Calculated properties

formula & symmetry & system & theory & remark & result & experiment \\
\hline
Cd3ZnS4 & R3m & In substituting for Zn, 1 in 4 & HSE06 & - & theoretical widest gap in the density of states around E$_F$ 1.633 eV; theoretical gap between the highest occupied and lowest unoccupied levels 0.000 eV & - \\
InGaAl4Sb6 & #6 & point defect Ga_Sb^0 (site 4 of 6), calculated in a cell of 48 atoms & r2SCAN & - & theoretical widest gap in the density of states around E$_F$ 0.803 eV; theoretical gap between the highest occupied and lowest unoccupied levels 0.000 eV & - \\
indium antimonide-I & - & point defect Mo$_{\mathrm{In}}$, 1 of 16 replaced & HSE06 & doubtful: the k-mesh, or the interpolation on it, may be too coarse & theoretical widest gap in the density of states around E$_F$ 0.392 eV; total spin moment m$_s$ of the cell 3 Bohr magnetons; maximum spin magnetic moment on a single atom 1.848 Bohr magnetons & undoped InSb (F-43m): band gap 0.17 eV (298 K, direct) \\
monoclinic Hg$_{15}$BiO$_{16}$ & Cm & - & HSE06+D3(BJ) & - & theoretical widest gap in the density of states around E$_F$ 1.132 eV; theoretical gap between the highest occupied and lowest unoccupied levels 0.000 eV & - \\
rutile tin dioxide & P4$_2$/mnm & - & HSE06 & - & theoretical widest gap in the density of states around E$_F$ 2.797 eV; theoretical gap between the highest occupied and lowest unoccupied levels 2.797 eV & band gap 3.5 eV (n-type electrode) \\
orthorhombic Si$_4$C$_3$Ge & Pmc2$_1$ & - & LDA & - & theoretical widest gap in the density of states around E$_F$ 0.610 eV; theoretical gap between the highest occupied and lowest unoccupied levels 0.610 eV & - \\
Ag4SSe & P4mm & Hg substituting for Ag, 1 in 16 & DD-r²SCANH & - & theoretical widest gap in the density of states around E$_F$ 0.632 eV; theoretical gap between the highest occupied and lowest unoccupied levels 0.632 eV; total spin moment m$_s$ of the cell 0.996 Bohr magnetons; maximum spin magnetic moment on a single atom 0.202 Bohr magnetons & - \\
rutile magnesium fluoride & - & point defect S$_{\mathrm{F}}$, (001)-oriented, in-plane biaxial strain of -1%, 1 of 16 sites doped & HSE06@PBE & - & theoretical widest gap in the density of states around E$_F$ 3.545 eV; theoretical gap between the highest occupied and lowest unoccupied levels 2.471 eV; total spin moment m$_s$ of the cell 1 Bohr magnetons; maximum spin magnetic moment on a single atom 0.453 Bohr magnetons & undoped MgF2 (P42/mnm): band gap 12.0 eV \\